Computed values

[PBEsol ΔSCF on HSE06 geometries] SiO2 on (001) silicon (model 3), Si atom (bonded to 4 Si at 2.31 to 2.36 Å; 2.4 Å from the defect's centre; 4.8 Å into the Si from the interface) at a Si vacancy (charge +1; spin moment 1 μB; 3.4 Å into the Si from the interface) in a stack (remark: atoms' shifts narrowly missed their lab check; one small model of the interface; atoms move off their sites; the defect has rebonded away from its first site; the frozen core made Si's shifts 12% too large in test molecules): ΔE_init(Si 2p) relative to the mean binding energy inside the defect-free Si = 0.07 eV, Si 2p final-state shift, referenced to the mean peak position in the interior of the pristine Si = -0.01 eV
[HSE] YAl3N4 in Cm, Be on Y's site, an ordered alloy, with the pure elements as reservoirs (remark: a hybrid suits this metal reservoir poorly; not checked against measurements): formation energy for E_F in the middle of the band gap = 0.95 eV, stable charge state q at midgap E_F = -1 e, formation energy in the +1 charge state with the Fermi level at the valence band maximum = -0.26 eV, formation energy in the -1 charge state with the Fermi level at the valence band maximum = 2.82 eV
[harmonic transition-state theory on RPBE//rev-vdW-DF2] reaction SiH2Cl2* → SiH2Cl* + Cl* on Si-terminated IrSi(011) (axes b < a < c) precovered with 8.9 Cl per nm², slab cell with a surface area of 1.57 nm² (remark: the layer rearranges into a higher form than its reference, and a lower one may exist): log10(k_rev/s⁻¹) at 300 °C, per site at unit coverages = 9.2, log10 of the unblocked reaction probability per gas-surface encounter at 300 °C (no blocking by the layer) = -25.1
[r²SCAN] amorphous In-Ga-Zn oxide (In:Ga:Zn = 1:1:4), O atom (neighbours Zn at 1.86 Å (which has 2 O), Zn at 1.94 Å (4 O), In at 2.06 Å (5 O); 3.39 Å from the defect) at an O vacancy holding one H (charge -1; as H on metal; the missing O was bonded to 1 In and 3 Zn; nearest metals Zn at 1.7 Å, Zn at 1.9 Å, Zn at 2.0 Å, In at 2.4 Å and Zn at 3.6 Å) (remark: not checked against measurements; a learned potential made the glass; it may ionize in a larger cell; metals trap two of the electrons, and in HSE06 such forms are almost never as stable as charge +1; includes a lasting rearrangement of the glass; without the cell's charged background, about 0.2 eV higher per unit of positive charge; with the core hole its sign may differ): initial-state contribution to the O 1s binding energy shift from the average over O atoms in the defect-free film = -0.53 eV, initial-state chemical shift of the O 1s XPS binding energy from the same atom's defect-free value = -1.33 eV